With r2SCAN+rVV10//rev-vdW-DF2, we obtain for the reaction Rh(EtCp)(chd)* → Rh(chd)* + (EtCp)* on Rh(211) precovered with 11.2 H per nm² (1.78 nm² cell, chd: 1,3-cyclohexadiene) (remark: the same calculation in rev-vdW-DF2 missed its lab check on clean surfaces' barriers; the saddle has no imaginary mode on a rigid slab; an earlier saddle may be higher; the slab's lower magnetic state isn't used; it binds differently on the clean surface; the clean surface's value is doubtful) a change in apparent activation energy relative to the clean surface, both measured from the gas phase of 0.67 eV.
With RPBE, we obtain for V_O defect in the interface region of HfO₂ on Ge(001) (0.4 Å into the amorphous HfO2 from interface 1, the upper (001) face of Ge against HfO2, total charge 0, reaction: the O vacancy + H2 → 2 H on its cations) (remark: one path at one site in one model; the bonds that change differ from those named; not checked against measurements) an E_a (forward) of 1.04 eV, an activation energy for the reverse reaction, E_a,r of 1.57 eV and an energy difference between final and initial states, E_f − E_i of -0.53 eV.
Calculations on Niᵢ in hafnon (HfSiO₄) with HSE yield a shortest Ni–O bond length, q = +3 of 1.81 Å, a shortest Ni–O bond length, q = +2 of 1.92 Å, a shortest Ni–O bond length, q = +1 of 1.90 Å, a shortest Ni–O bond length, q = 0 of 1.86 Å, a shortest Ni–O bond length, q = -2 of 1.95 Å and a shortest Ni–O bond length, q = -4 of 2.06 Å.
Calculations on an O vacancy with added H near the interface of amorphous HfO2 on amorphous Al2O3 (0.1 Å into the amorphous Al2O3 from interface 1) with r²SCAN (remark: one site in one model; a metastable level in HSE06; the glass itself may hold the carrier; the same calculation in HSE06 missed its lab check) yield a (+1/0) charge transition level above the VBM of amorphous HfO₂ of 3.93 eV and a (0/-1) charge transition level above the VBM of amorphous HfO₂ of 3.84 eV.
With HSE, we obtain for the C_O-C_O complex in HfZrO₄ (Pc) (polar orthorhombic phase, Hf and Zr in alternate (001) planes, charge -1, spin 1/2, on the O site with 2 Hf and 2 Zr at a mean 2.19 Å and the O site with 2 Hf and 2 Zr at a mean 2.19 Å, about C1 symmetry, nucleus: Zr with 6 O at 2.04 to 2.76 Å and 2 C at 2.17 to 2.21 Å, 2.21 Å from the atom with the most spin) (remark: not checked against measurements; this charge is never the stable one) a quadrupolar coupling constant of ⁹¹Zr of 73.8 MHz and an EFG asymmetry (V_xx − V_yy)/V_zz of 0.17.
With DD-r2SCAN, we obtain for Oᵢ in beta-Ga₂O₃ (net spin 0 μB at charge 0 and 1 μB at charge -1, in a metastable form at charge 0) (remark: a lower electronic state was found; one charge is never the lowest (negative U); such values missed their lab check) a vertical photoionisation energy for electron release from charge state -1 of 4.43 eV.
Calculations on a Ga atom (bonded to 4 O; 2.44 Å from the defect) at an O vacancy with one H 2.1 Å away (charge +1; as H on metal; the missing O was bonded to 3 Ga; the metals nearest to the vacant site are Ga at 1.9 Å, Ga at 2.2 Å, Ga at 2.4 Å, Zn at 2.6 Å and Zn at 2.7 Å) in amorphous oxide of Ga and Zn in the atomic ratio 1:2 with LAK on r2SCAN geometries (remark: such values missed their lab check; a learned potential made the glass; the sign means little, as η is near 1) yield a ⁷¹Ga C_Q of 27.2 MHz.
Calculations on SiH(CH₃)₃* → Si(CH₃)₃* + H* on Ir(111) with 2.5 Me-amd per nm² (1.61 nm² cell, Me-amd: N,N'-dimethylacetamidinate) with RPBE//rev-vdW-DF2 (remark: the path may rise further; only an estimate, as no saddle converged; the reactant is unbound in this method, so this means little) yield a forward barrier E_a,fwd, referenced to the adsorbed reactant of 0.02 eV.
Calculations on Ti on Ga's site in zinc-blende GaAs (F-43m) (charge -1, spin 1, about Td symmetry, nucleus: As with 4 Ga at 2.44 to 2.45 Å, 6.21 Å from the atom with the most spin, mean of 12 alike) with PBEsol on HSE06 geometries (remark: the isotropic part lacks core polarization; in a test radical the isotropic part was over 25% off the all-electron value) yield a ⁷⁵As isotropic hfcc of 4.44 MHz and a b(⁷⁵As) (anisotropic hf term, A∥ = a + 2b) of 0.27 MHz.
With PBEsol on HSE06 geometries, we obtain for the Nb_Hf-Zr_Hf complex in monoclinic HfO₂ (P2₁/c) (charge -1, spin 1, about C1 symmetry, nucleus: Nb with 7 O at 2.11 to 2.28 Å, part of the defect and with the most spin) (remark: transition-metal guests' couplings missed their lab check; much of the isotropic part may be the PAW potential's error; the PAW potential put a test molecule's isotropic part far off; the orbital term is left out, and may be large) an isotropic hyperfine parameter a(⁹³Nb) of -135 MHz.
Calculations on t-phase Hf₀.₅Zr₀.₅O₂ (P42/nmc) with 3.12% Sr (cation-site basis) and 1.56% compensating O vacancies (O-site basis) (clamped to the polar phase's (111) plane at +3% biaxial strain, in its own lowest orientation, one quasi-random Zr16Hf15SrO63 cell) with DFT-LDA (remark: the same calculation in r2SCAN+rVV10 missed its lab check; the tetragonal cell is distorted, and is tetragonal only on average) yield a relative energy (polar Pca2_1 film = 0) of -6.3 meV per formula unit.
With HSE06 on r2SCAN geometries, we obtain for Si3Ge (P-4m2) with Be on 2.08% of the Si sites (7.5×10²⁰ cm⁻³) (ordered alloy, periodic array of neutral dopants, site beside 2 Si and 2 Ge, at the undoped r2SCAN lattice, site symmetry mm2, no spin-orbit coupling) (remark: not checked against measurements; another form is close in energy, and other methods may prefer it) a doping-induced valence band edge shift (aligned at the host cores) of 0.245 eV, a remaining spectral weight at the top of the valence band of 95 %, a proportion of the VBM wavefunction residing on Be of 3.3 %, a ΔE_C on doping (host-core aligned) of 0.099 eV, an unfolded weight at the conduction band edge E_c of 99 % and a Be contribution to the conduction band minimum of 0.8 %.
With harmonic transition-state theory on rev-vdW-DF2, we obtain for CH₃CH(CH₃)OH(ad) → CH₃CH(CH₃)O(ad) + H(ad) on Mo(110) with toluene precoverage 1.1 nm⁻² (1.75 nm² cell) (remark: this method missed its lab check on clean surfaces' barriers; may be too fast, as any rise to the separated fragments isn't counted) a log10 of the forward rate constant in s⁻¹ at 200 °C of 11.9, a log10 of the forward rate constant in s⁻¹ at 300 °C of 12.1 and a log10 of the forward rate constant in s⁻¹ at 400 °C of 12.2.
Calculations on the etch step (*O)2(*S)SiF + HF(g) + NH3(g) → (*O)(*S)SiF2 + *OH + NH3(g) (HF breaking the Si-O back bond, with NH3 as the proton's relay; S in place of one of the site's O neighbours) on α-cristobalite SiO2(101) with 4.9 single silanols per nm² (1.63 nm² cell) with ωB97M-V//r2SCAN+rVV10 (remark: not checked against measurements) yield an energy change of reaction, separated reactants to products after desorption of 0.06 eV and an overall reaction energy at the most favorable site found, separated reactants to separated products of -0.29 eV.
Calculations on the B_Al-Hf_Al complex in 2H-AlN (charge -1, C1 symmetry) with PBEsol at r2SCAN's lattice (remark: the ground state's spin is unsure) yield an average distance between the defect B atom and 3 neighboring N atoms of 1.634 Å.
With HSE, we obtain for F_O in a-InGaZnO₄ (cooling rate 3 K/ps) (at an O site originally bonded to Zn at 1.96 Å, Ga at 2.02 Å, In at 2.19 Å, In at 2.26 Å, Fermi level at the conduction band minimum, against ½F2 and ½O2) (remark: a learned potential made the glass; not checked against measurements; one site in one model) a formation energy in charge state +1 of -0.78 eV.
Calculations on ZnTe (F-43m) with I on 6.25% of the Te sites (1.1×10²¹ cm⁻³) (periodic array of neutral dopants, at the undoped r2SCAN+rVV10 lattice, no spin-orbit coupling) with HSE06 on r2SCAN geometries (remark: not checked against measurements) yield a doping-induced valence band edge shift (aligned at the host cores) of -0.106 eV, a remaining spectral weight at the top of the valence band of 96 %, a proportion of the VBM wavefunction residing on I of 2.1 %, a ΔE_C on doping (host-core aligned) of -0.120 eV, an unfolded weight at the conduction band edge E_c of 99 % and an I contribution to the conduction band minimum of 2.9 %.
With PBE0-D3(BJ)//ωB97X-D3(BJ), we obtain for an intermediate of the gas-phase ligand exchange Ni(acac)2 + SiH3N(CH3)2 → Ni(N(CH3)2)(acac) + SiH3OC(CH3)(CHC(CH3)(O)) (triplet, with both the old and the new bonds; acac: acetylacetonate) (remark: not checked against measurements; a ground state's spin is unsure) an enthalpy at 298 K with respect to the infinitely separated reactants of -13.2 kJ mol⁻¹.
Calculations on F⁻-induced Si–N bond scission in Si(NH₂)₃-NH₂ (a cluster representing silicon nitride) in water (2 further explicit waters, etchant at 1 mol/L, associative path) with ωB97M-V/SMD//B3LYP-D4 (remark: this method missed its lab check; ωB97M-V's Si-N barriers are far below those from measured etch rates) yield a gas-phase electronic contribution to ΔG‡ at 25 °C of -54.8 kJ mol⁻¹, an implicit-solvent correction to the activation free energy at 25 °C of 56.0 kJ mol⁻¹, a zero-point vibrational energy (ZPVE) contribution to the Gibbs energy of activation at 25 °C of 11.8 kJ mol⁻¹, a finite-temperature enthalpy correction to the Gibbs free energy barrier (without ZPVE) at 25 °C of -3.1 kJ mol⁻¹ and a −TΔS contribution to ΔG‡ at 25 °C of 55.4 kJ mol⁻¹.
Calculations on C at the Cu(111)/W(110) coincidence interface (one solute atom per 1.11 nm², matched at 10:8 surface cells, rotated by 5.3°, W strained by -0.3% and -2.3%) with RPBE (remark: the same calculation in r2SCAN missed its lab check; an idealized interface, with no sites tried inside the W; the conductor would break within itself first) yield a Rice-Wang change in work of separation per solute atom, solute on the W fracture surface (negative if embrittling) of -0.87 eV.
With r2SCAN ΔSCF on r2SCAN+rVV10 geometries, we obtain for a C atom (in C9H17N2Zr; bonded to 3 H and N; one of 4 alike) of the adsorbed product of the step ZrCp(NMe2)3 → Zr(C5H5)(NMe2)2* + NMe2* on bare wurtzite ZnO(10-10) (coverage 0.75 per nm²) (remark: not checked against measurements; the product may have lower forms) a carbon 1s binding energy minus that of carbon bonded to 3 hydrogen atoms and one nitrogen atom in gaseous ZrCp(NMe2)3 of -0.10 eV, an initial-state part of the C 1s shift (relative to C bonded to 3 H and N in gaseous ZrCp(NMe2)3) of 0.94 eV and a final-state (screening) part of the C 1s shift relative to C bonded to 3 H and N in gaseous ZrCp(NMe2)3 of -1.04 eV.
Calculations on the recoil ejection of Mg from the surface of initially bare MgO(100), then modified (O replaced by 2 Cl: 2.8 per nm²) (kick along the outward normal to the Mg atom, which has 1 Mg-O and 3 Mg-Cl bonds to the surface and lies 0.40 Å below the highest atom, 1.41 nm² cell at 0 K, one trajectory after a recoil of 11.14 eV) with r2SCAN molecular dynamics yield an E_⊥(Mg) at t = 50.97 fs of 2.38 eV, an E_⊥(Mg) at t = 64.21 fs of 1.64 eV, an E_⊥(Mg) at t = 77.35 fs of 1.21 eV and an E_⊥(Mg) at t = 95.06 fs of 0.99 eV.
Calculations on an isolated Ti adatom at the B-type step (triangular microfacet) on Au(111) with transition-state theory on PBEsol with r2SCAN+rVV10's prefactor (remark: the same calculation in r2SCAN+rVV10 missed its lab check on barriers; the adatom is metastable, as it's lower once it enters or rearranges the surface; only a scale, as the barrier is under 3 kT) yield a Γ_hop per path on the terrace at 250 °C of 2e+11 s⁻¹ and a Γ_hop per path on the terrace at 400 °C of 3.8e+11 s⁻¹.
With r2SCAN + T-matrix and Boltzmann transport, we obtain for Ti_C in 4H-SiC (4H polytype, hexagonal (h) C site, charge +1, 1 unpaired electron, Ti relaxed off the site, like an interstitial beside a vacancy, no free-carrier scattering, 1e20 defects/cm³, averaged over directions) (remark: this method missed its lab check on dopants that give free carriers; leaves out scattering by the defect's spin or reorientation) a lattice thermal conductivity at 300 K with defect scattering from the mass difference only of 265 W/m·K.